Within r²SCAN+D3(BJ)-ATM, K2S3 (Cmc21) is found to have a static dielectric constant κ of 6.6.
Within HSE06@PBE, ordered Sn0.5Ge0.5Se0.5Te0.5 (R3m) (+3% uniaxial strain along [0001], other dimensions held) is found to have a calculated minimum direct band gap of 0.780 eV.
Within HSE, ordered Sc0.5In0.5N (P3m1) is found to have a calculated electronic band gap of 2.35 eV.
Within GGA-PBE, ordered Ta1.5Nb0.5O5 (Pmm2) (-1% biaxial strain in the (100) plane) is found to have a distance from niobium to the furthest atom in its first coordination sphere of 2.079 angstrom and a strain component in the direction normal to (100) of 0.183 %.
Within HSE06@PBE, ordered InSe0.5S0.5 (P-6m2) is found to have a calculated minimum direct band gap of 1.071 eV.
3C-SiC was studied in Vashishta (force field), where its total-energy difference E − E_P63mc equals -9.62 meV/atom.
Mg4HfSiO8 (C2/m) (at 16 GPa) was studied in GGA-PBE, where its atomic volume equals 10.0 A^3/atom.
Within PBE+D3(BJ), VMo3S8 (Imm2) is found to have an atomic volume of 17.0 A^3/atom.
ferroelectric LiTaO3 (R3c) (+1.5% uniaxial strain along [11-20]) was studied in HSE06@PBE, where its calculated electronic band gap equals 5.58 eV. When unstrained LiTaO3 (R3c) is measured, the band gap is 4.7 eV.
Within HSE, a 2D sheet of CrPSe4 (+3% biaxial strain in its plane) is found to have a max. atomic spin moment ms of 3.161 μ_B.
Sr3CuCrO6 (C2/c) was studied in r²SCAN, where its max. atomic spin moment ms equals 2.710 μ_B.
cubic VC was studied in rev-vdW-DF2 (remark: without LO-TO splitting), where its highest optical phonon frequency at Γ equals 551 cm^-1.